Calculated properties

Calculations on Co₆HfGe₃Si₃ (No. 187) (+1.5% uniaxial strain along [11-20]) with RPBE yield a density of states within about 0.4 eV of the Fermi level of 0.685 states/eV per atom. Calculations on Pt2Pd2GeSi (Cm) with r2SCAN+SOC yield a density of states within about 0.4 eV of the Fermi level of 0.321 states/eV per atom. Calculations on the strontium silicide Sr₅Si₃ (No. 140) (+1.5% biaxial strain in the (001) plane, other dimensions held) with DFT-PBE (remark: doubtful) yield a density of states within about 0.4 eV of the Fermi level of 0.485 states/eV per atom. Calculations on TaSi₃C₄ (No. 156) with GFN1-xTB (tight binding) (remark: doubtful: the average over energy may be far from the value at the Fermi level itself, and can even change the other way) yield a density of states within about 0.4 eV of the Fermi level of 0.332 states/eV per atom. With PW91, we obtain for Cu₃Sr₂O₄I₂ (No. 139) (remark: doubtful) a density of states within about 0.4 eV of the Fermi level of 0.342 states/eV per atom and a largest spin moment on one atom of 0.000 μB. Calculations on the magnesium ruthenium oxide MgRuO₃ (No. 62) with DFT-PBE yield a density of states within about 0.4 eV of the Fermi level of 0.731 states/eV per atom, a spin polarisation near the Fermi level of -3.88 %, a largest spin moment on one atom of 0.091 μB and an energy relative to the R-3 structure of 4.55 meV/atom. With DFT-PBE, we obtain for the lanthanum titanium aluminum oxide La₃TiAl₂O₉ (No. 123) (+2% biaxial strain in the (001) plane) a density of states within about 0.4 eV of the Fermi level of 0.169 states/eV per atom, a spin polarisation near the Fermi level of 41.74 % and a largest spin moment on one atom of 0.593 μB. With DFT (LDA), we obtain for the titanium ruthenium iridium oxide Ti₂RuIrO₈ (No. 35) (-3% uniaxial strain along [010], other dimensions held) a density of states within about 0.4 eV of the Fermi level of 0.426 states/eV per atom and a largest spin moment on one atom of 0.004 μB.